First-principles data

Within PBEsol, Cd2Hg3Se2Te3 in #44 (under biaxial strain of -3% in the (001) plane) is found to have an elastic strain energy of 7.883 meV per atom and an average of the two in-plane principal stresses (tension taken as positive) of -1.284 GPa.